Calculated properties

OFR2 predicts that CrB-type NbB (+2.25% biaxial strain in the (001) plane) has a density of states within about 0.2 eV of the Fermi level of 0.261 states/eV per atom, a mean Fermi velocity of 5.577 10⁵ m/s, an energy relative to the unstrained cell of 19.10 meV/atom and a mean in-plane stress, positive in tension of 11.74 GPa. r2SCAN+D3(BJ) gives tetragonal rutile VO2 a density of states within about 0.2 eV of the Fermi level of 0.451 states/eV per atom, a spin polarisation near the Fermi level of 100 % and a largest spin moment on one atom of 0.955 μB. r2SCAN predicts that Cd3In [Pm-3m] (+2.4% biaxial strain in the (001) plane, other dimensions held) has a density of states within about 0.2 eV of the Fermi level of 0.347 states/eV per atom, a mean Fermi velocity of 14.22 10⁵ m/s, an energy relative to the unstrained cell of 6.859 meV/atom and a mean in-plane stress, positive in tension of 2.430 GPa. BLYP predicts that Mn2IrN [P-6m2] has a density of states within about 0.2 eV of the Fermi level of 1.065 states/eV per atom and a mean Fermi velocity of 2.965 10⁵ m/s. SOGGA11 predicts that WGa2OF5 [I4mm] (remark: doubtful: the average over energy may be far from the value at the Fermi level itself, and can even change the other way) has a density of states within about 0.2 eV of the Fermi level of 0.598 states/eV per atom. WC gives WTaPd4 [P4/mmm] a density of states within about 0.2 eV of the Fermi level of 0.748 states/eV per atom. r2SCAN-L predicts that Zr3NbTi2Ge4 [Amm2] (+1.6% biaxial strain in the (100) plane) has a density of states within about 0.2 eV of the Fermi level of 0.795 states/eV per atom. LDA gives MnCo3Pt2Ni2 [P-4m2] a density of states within about 0.2 eV of the Fermi level of 1.273 states/eV per atom, a spin polarisation near the Fermi level of -7.74 %, a shear modulus (Hill average) of 115.3 GPa, a Young's modulus (Hill average) of 294.2 GPa, an elastic constant C11 of 325.7 GPa and an elastic constant C12 of 177.7 GPa. r2SCAN predicts that Mo4Pd3Pt [Fmm2] has a density of states within about 0.2 eV of the Fermi level of 0.749 states/eV per atom. vdW-DF2 predicts that Au2CuIn4 [C2/m] (at 1 GPa) has a density of states within about 0.2 eV of the Fermi level of 0.387 states/eV per atom. HSE12s gives Ti2InSi [P4/mmm] a density of states within about 0.2 eV of the Fermi level of 0.301 states/eV per atom and a mean Fermi velocity of 6.046 10⁵ m/s. r2SCAN predicts that VSi4C5 [R3m] (on the lattice of HfSi4C5) has a density of states within about 0.2 eV of the Fermi level of 0.129 states/eV per atom, a spin polarisation near the Fermi level of 92.91 % and a largest spin moment on one atom of 1.009 μB. MGGAC predicts that Zr5RuFe4 [P4/mmm] (on the lattice of Ti5RuFe4) has a density of states within about 0.2 eV of the Fermi level of 0.281 states/eV per atom. r2SCAN-L predicts that RuPt [P4/mmm] has a density of states within about 0.2 eV of the Fermi level of 1.465 states/eV per atom and a mean Fermi velocity of 4.467 10⁵ m/s. optB88-vdW gives W2NbS6 [P-6m2] a density of states within about 0.2 eV of the Fermi level of 0.312 states/eV per atom. MGGAC predicts that ScTi2In3 [Cmmm] has a density of states within about 0.2 eV of the Fermi level of 0.879 states/eV per atom. OFR2 predicts that RhNiZnGa [F-43m] has a density of states within about 0.2 eV of the Fermi level of 0.508 states/eV per atom and a mean Fermi velocity of 4.515 10⁵ m/s. MS-B86bl gives Sc5Ni [C2/m] (at 8 GPa) a density of states within about 0.2 eV of the Fermi level of 1.138 states/eV per atom. PBEsol gives VFe2B4 [Immm] a density of states within about 0.2 eV of the Fermi level of 0.580 states/eV per atom, a spin polarisation near the Fermi level of -56.73 % and a largest spin moment on one atom of 1.143 μB. HSE06 predicts that YFe2Ge2 [I4/mmm] (on the lattice of YPt2Ge2) has a density of states within about 0.2 eV of the Fermi level of 0.409 states/eV per atom, a spin polarisation near the Fermi level of -40.91 % and a largest spin moment on one atom of 3.101 μB. SG4 gives Al5N3As2 [R3m] a density of states within about 0.2 eV of the Fermi level of 0.168 states/eV per atom. OFR2 gives Ti3RuZn2 [P4/mmm] (+3% uniaxial strain along [001]) a density of states within about 0.2 eV of the Fermi level of 0.482 states/eV per atom. SCAN gives SbNiF6 [R-3] (at 1.5 GPa) a density of states within about 0.2 eV of the Fermi level of 0.214 states/eV per atom, a spin polarisation near the Fermi level of -85.51 % and a largest spin moment on one atom of 1.700 μB. HSE06 gives TiVSTe3 [P3m1] (on the lattice of TiTaSTe3) a density of states within about 0.2 eV of the Fermi level of 0.269 states/eV per atom, a spin polarisation near the Fermi level of 31.69 % and a largest spin moment on one atom of 1.817 μB.